Computed values

## amorphous Al2O3 with 7.2 OH per nm², band of the O-H stretch of weakly hydrogen-bonded OH bonded to Al (one mode per cell) at the reacting site after the step O-H* + HfCl4 → O-HfCl3* + HCl, 1.1 nm² cell
rev-vdW-DF2 results
remark: such values missed their lab check in r2SCAN+rVV10; one small patch, and a learned potential made the glass; other bonds also changed, which the equation doesn't show; the product may have lower forms
harmonic vibrational frequency: 3672 1/cm

## defect-free single crystal of CsCl-type IrAl, pulled normal to (112) at 0 K with the lateral lattice held and no shear, in its smallest cell, which allows no slip, tension positive
r²SCAN results
normal stress under 18% tensile strain: 33.4 GPa
normal stress under 21% tensile strain: 34.5 GPa
normal stress under 24% tensile strain: 35.0 GPa
normal stress under 27% tensile strain: 35.1 GPa
normal stress under 27.75% tensile strain: 35.1 GPa
normal stress under 28.5% tensile strain: 35.1 GPa

## amorphous In-Ga-Zn oxide (In:Ga:Zn = 1:4:1), O atom (bonded to 1 In, 1 Ga and 1 Zn; 2.99 Å from the defect) at interstitial H (charge +1; as a hydroxyl; nearest metals Ga at 2.4 Å, Zn at 2.5 Å, Ga at 3.1 Å, Ga at 3.2 Å and Ga at 3.3 Å)
r²SCAN results
remark: such values missed their lab check; a learned potential made the glass; includes a lasting rearrangement of the glass
¹⁷O QCC (C_Q): 4.19 MHz
asymmetry parameter of the nuclear quadrupole interaction: 0.74

## amorphous indium-zinc oxide (1:2 In:Zn), O atom (neighbours Zn at 1.96 Å (which has 4 O), Zn at 2.05 Å (4 O), In at 2.22 Å (6 O), In at 2.24 Å (5 O)), defect-free, quenched sample 1, 1 eV broadening, energy scale calibrated to ZnO's measured peak
LAK with a full core hole on r²SCAN geometries results
remark: such values missed their lab check; a learned potential made the glass
O K-edge onset energy (σ = 0.25 Mb): 531.28 eV
center of gravity of the O K-edge absorption from 528 to 548 eV: 538.58 eV
photon energy of the 1st of 2 absorption maxima at the oxygen K edge: 532.7 eV
O K-edge XAS peak position (peak 2 of 2): 537.9 eV